Computed values

bare TiN(100), surface Ti atom (bonded to 5 N, and to O of the adsorbate; level with the adsorbate-free surface's top heavy atom; one of 2 alike) beside reacted EtCOOH (split into C3H5O2 (on Ti) and H (on Ti)), coverage 0.86 per nm² / r²SCAN on r²SCAN+rVV10 geometries (remark: other products may be lower) / Bader charge of Ti (ground state) 1.95 e / Bader charge of Ti (with the core hole, counting its charge) 1.57 e
clean anatase TiO2(101) surface, surface Ti atom (bonded to 5 O, and to O of the adsorbate; 0.7 Å below the adsorbate-free surface's top heavy atom; one of 2 alike) beside reacted hexafluoroacetylacetone (enol) (split into C5HF6O2 (on Ti) and H (on O)), adsorbate coverage of 0.86 per nm² / r²SCAN on r²SCAN+rVV10 geometries (remark: other products may be lower) / Bader charge of Ti (ground state) 2.32 e
clean C54 TiSi2(001) surface, surface Ti atom (bonded to 7 Si, and to Cl of the adsorbate; 0.1 Å above the adsorbate-free surface's top heavy atom) beside reacted HCl (split into Cl (on Ti) and H (on Si and Ti)), adsorbate coverage of 0.64 per nm² / r²SCAN on r²SCAN+rVV10 geometries (remark: the thin slab distorts; the surface is metastable, as it has a lower form; includes a rearrangement of the slab; other products may be lower) / Bader charge of Ti (ground state) 1.29 e / Bader charge of Ti (with the core hole, counting its charge) 0.90 e